Calculated properties

one Pt atom on free-standing pristine monolayer h-BN, at 6% biaxial tension, where it lands / r²SCAN+rVV10 / net Bader charge of Pt: -0.08 e / site-projected moment of Pt (Hirshfeld scheme): 0.00 Bohr magnetons / total magnetic moment: 0 Bohr magnetons / minimum Pt–N distance: 1.98 angstrom
InGaZnO4 (R3m) with Al on 4% of the In sites (4.9×10²⁰ cm⁻³), crystal with Ga and Zn in separate layers, periodic array of neutral dopants, at the undoped r2SCAN lattice, site symmetry 3m / r2SCAN (remark: not checked against measurements) / average Al nearest-neighbor distance: 1.984 angstrom / length of the shortest bond to aluminum: 1.974 angstrom / maximum nearest-neighbour distance of Al: 1.995 angstrom / off-centre displacement of aluminum: 0.01 angstrom / average bond length of the replaced host atom before doping: 2.188 angstrom
gas-phase reaction In(OEt)3 + NH3 → In(NH2)(OEt)2 + EtOH / ωB97M-V//PBE0-D3(BJ) (remark: not checked against measurements; the saddle lies below the separated products; the reactants first form a complex; the barrier from the reactants' complex may be much higher) / enthalpy of activation at 298 K (one step, relative to separated reactants): -41.7 kJ mol⁻¹ / activation Gibbs energy ΔG‡ at 298 K and 1 bar for a single step, with separated reactants as the zero of energy: 7 kJ mol⁻¹ / activation Gibbs energy ΔG‡ at 500 K and 1 bar for a single step, with separated reactants as the zero of energy: 40 kJ mol⁻¹ / activation Gibbs energy ΔG‡ at 700 K and 1 bar for a single step, with separated reactants as the zero of energy: 72 kJ mol⁻¹
slab model of the tetragonal HfO2 (101) surface (P42/nmc, free-standing, 6 cation layers), indexed on a 3.6 × 3.6 × 5.2 Å cell, 1×2 cell, bare, doped with 2 Al for Hf and 1 O vacancy per 89 Å² cell, dopants in the middle layers / one-shot HSE06 on r²SCAN+rVV10 orbitals and geometries (remark: not checked against measurements; the doped film is only metastable) / reaction energy for Al doping from corundum with monoclinic HfO2 as the by-product: 0.754 eV per Al
oxygen vacancy near the a-Al2O3/a-InGaZnO4 interface, 0.4 Å into the amorphous Al2O3 from interface 2, total charge 0, reaction: the O vacancy + H2 → 2 H on its cations / r2SCAN (remark: one path at one site in one model; the H2 is bound to the site; not checked against measurements) / activation energy for the reverse reaction, E_a,r: 0.99 eV
polar orthorhombic (Pca2_1) ZrO2, Gd on 3.12% of cation sites, Sc on 3.12% of cation sites, compensating O vacancies on 1.56% of O sites, stress-free, one quasi-random Zr30GdScO63 cell, lowest unconstrained path found for polarization reversal in 32 formula units / r²SCAN+rVV10 (remark: not checked against measurements) / ΔE_sw (switching barrier): 27.6 meV per formula unit
free-standing (100) slab of nonpolar orthorhombic (Pbcn) HfO2 with 6 cation layers, indexed on a 4.9 × 5.7 × 5.2 Å cell, at +3% biaxial strain, bare / r²SCAN+rVV10 (remark: not checked against measurements) / cation interlayer distance d_1,2, counted from the surface and averaged over the two sides of the slab: 2.348 angstrom / cation interlayer distance d_2,3, counted from the surface and averaged over the two sides of the slab: 2.358 angstrom / cation interlayer distance d_3,4, counted from the surface and averaged over the two sides of the slab: 2.358 angstrom
amorphous In-Ga-Zn oxide (In:Ga:Zn = 4:2:3), O atom (bonded to 1 In, 1 Ga and 1 Zn; 3.25 Å from the defect) at an O vacancy holding one H (charge +1; as H on metal; the missing O was bonded to 3 In and 1 Zn; nearest metals In at 2.1 Å, In at 2.3 Å, Zn at 2.3 Å, In at 2.4 Å and Zn at 3.2 Å) / LAK on r²SCAN geometries (remark: such values missed their lab check; a learned potential made the glass) / C_Q (e²qQ/h) of ¹⁷O: 3.60 MHz
reaction 3 [MoF5]2(g) → Mo(s) + 5 MoF6(g) / CCSD(T) with measured sublimation enthalpies / reaction enthalpy ΔH at T = 298 K: 2.92 eV
slab model of the tetragonal ZrO2 (001) surface (P42/nmc, free-standing, 6 cation layers), indexed on a 3.6 × 3.6 × 5.2 Å cell, with 1 NH3 taken up on each face per 26 Å² cell / r²SCAN+rVV10 (remark: not checked against measurements; the film left that phase as it relaxed, and what it became depends on the search; sensitive to the arrangement of H) / ⟨d(OH–cation)⟩ for OH shared by 2 cations (lower-vacuum-level surface): 2.17 angstrom / average Bader charge of OH bridging 2 cations on the termination with the lower vacuum level: -0.69 e
amorphous SiO2 with 4.1 OH/nm², reaction [C2H3O2]* + WF6 → F* + [C2H3O2]WF5 at a full inhibitor layer of acetic acid (bound by AcOH + OH* → C2H3O2* + H2O; 3.4 per nm²), 1.45 nm² cell, gas at 10 Pa / transition-state theory on optB88-vdW//r²SCAN+rVV10 (remark: not checked against measurements; one patch of a glass that a learned potential made; the slab has a lower form; with estimated vibrations) / −k_B d ln k_des/d(1/T) of the gaseous product at 400 °C: 1.23 eV / log10(k_des/s⁻¹) of the gaseous product at 400 °C: 10.8
unimolecular gas-phase decomposition of TiCl3(OAc) to TiCl3 + OAc / PBE0-D3(BJ)//ωB97X-D3(BJ) (remark: not checked against measurements) / energy required to break the bond at T = 0 K: 3.85 eV
low-density a-InGaZnO4 (ρ = 5.53 g/cm³), O atom (neighbours Ga at 1.88 Å (which has 4 O), Ga at 1.91 Å (4 O), Zn at 2.06 Å (4 O), Zn at 2.40 Å (4 O); 2.29 Å from the defect) at an O vacancy (charge 0; the missing O was bonded to 1 In, 1 Ga and 1 Zn; nearest metals Zn at 2.2 Å, In at 2.2 Å, Ga at 2.6 Å, Zn at 3.2 Å and Zn at 3.3 Å) / r2SCAN (remark: such values missed their lab check; a learned potential made the glass; it may ionize in a larger cell) / C_Q (e²qQ/h) of ¹⁷O: 2.70 MHz / asymmetry parameter of the nuclear quadrupole interaction: 0.14
an O vacancy with added H near the interface of amorphous Al2O3 on amorphous InGa3Zn2O8, 2.6 Å into the amorphous InGa3Zn2O8 from interface 1 / r2SCAN (remark: one site in one model; the passivant doesn't stay bonded at the defect; this method missed its lab check) / O-H bond length, charge state +3: 0.973 angstrom / oxygen–hydrogen harmonic stretching wavenumber, charge state +3: 3595 cm^-1 / fundamental O-H stretch frequency (anharmonic), charge state +3: 3381 cm^-1 / harmonic O-D stretching-mode wavenumber in the +3 charge state: 2618 cm^-1 / O-D local vibrational mode (LVM) frequency with anharmonic correction, charge state +3: 2504 cm^-1
elementary step CH3CH2CH2CH* + * → CH3CH2CH2C* + H* on Ru(0001) / r²SCAN+rVV10//rev-vdW-DF2 (remark: not checked against measurements) / reaction energy for separately adsorbed reactants and products: -0.80 eV
Si2N2O in the amorphous state, one H2O molecule, at one cell's lowest site, centred 2.35 Å from the nearest atom of the undisturbed glass, closest contact H to O 1.79 Å, at rest / r²SCAN+rVV10 (remark: a learned potential made the glass; for the intact gas, which may also react with the glass) / q_Bader(molecule): -0.04 e / largest bond distance within the molecule: 0.987 angstrom / maximum displacement d_max of any glass atom: 0.25 angstrom / glass strain energy: 0.67 eV
interstitial O2 in amorphous InGaZnO_x (In:Ga:Zn = 5:1:6), charge 0, as a triplet O2 molecule, with O bonded to Zn at 2.33 Å, and O bonded to In at 2.56 Å / r2SCAN (remark: a learned potential made the glass) / bond length d(O-O): 1.220 angstrom / highest harmonic vibrational frequency of the defect atoms (host fixed): 1448 cm^-1 / mean QTAIM charge of those O atoms: -0.11 e
monoclinic Ga2O3, pair made of N substituting for O and C substituting for O, charge 0, spin 1/2, on the O site with 3 Ga at a mean 1.87 Å and the O site with 3 Ga at a mean 1.87 Å, about Cs symmetry, nucleus: Ga with 3 O at 1.83 to 1.86 Å and 1 C at 2.05 Å, 2.05 Å from the atom with the most spin, mean of 2 alike / r²SCAN on HSE06 geometries (remark: this charge is never the stable one) / ⁶⁹Ga quadrupolar coupling constant C_Q: -22.4 MHz / atomic spin population (Voronoi partitioning): 0.073 electrons
electron-induced dipolar dissociation of gaseous In(SiH3)3 into In(SiH3)2⁺ and SiH3⁻ / ωB97M-V//ωB97X-D3(BJ) (remark: not checked against measurements) / 0 K thermochemical threshold energy: 7.21 eV
the gas-phase reaction AlH → Al + H / ωB97M(2)//PBE0-D3(BJ) (remark: not checked against measurements) / bond dissociation enthalpy at 298 K: 302.7 kJ mol⁻¹
rutile TiO2, (100) film at -3% biaxial strain, space group Pnnm / HSE06 on r²SCAN+rVV10 geometries (remark: not checked against measurements) / calculated E_gap: 3.63 eV
amorphous In-Ga-Zn oxide (In:Ga:Zn = 1:4:1), Ga atom (neighbours O at 1.85, 1.88, 1.89 and 1.96 Å; nearest metal Ga at 2.93 Å; 5.03 Å from the defect) at an O vacancy holding two H (charge +1; as H2; the missing O was bonded to 3 Ga; nearest metals Ga at 1.9 Å, Ga at 2.4 Å, Ga at 2.8 Å, Ga at 3.0 Å and Ga at 3.2 Å) / HSE06 on r²SCAN geometries (remark: not checked against measurements; a learned potential made the glass; this method's Ga and In couplings were 30 to 70% too small in two measured radicals; the isotropic part lacks core polarization; this form is never the stable one in HSE06) / ⁶⁹Ga isotropic hyperfine coupling constant: 49.4 MHz / ⁶⁹Ga principal hyperfine coupling (smallest in magnitude): 48.1 MHz / intermediate-magnitude principal value of the ⁶⁹Ga hyperfine tensor: 48.3 MHz / ⁶⁹Ga hyperfine tensor eigenvalue of greatest magnitude: 51.9 MHz
gaseous SiHCl2, name: dichlorosilyl radical / ωB97M-V//ωB97X-D3(BJ) / adiabatic ionization potential: 7.68 eV / adiabatic electron affinity: 2.43 eV
diamond cubic Si [Fd-3m], Zn on Si's site next to interstitial F, charge +1, spin 1, about Cs symmetry, nucleus: Si with 3 Si at 2.32 to 2.34 Å and 1 Zn at 2.44 Å, with the most spin / r²SCAN on HSE06 geometries (remark: the ground state is unsure; not fully relaxed; sensitive to the k-mesh; the isotropic part lacks core polarization) / isotropic hyperfine interaction with the ²⁹Si nucleus: -26.1 MHz / silicon-29 dipolar hyperfine coupling constant (A∥ − A_iso)/2: -14.0 MHz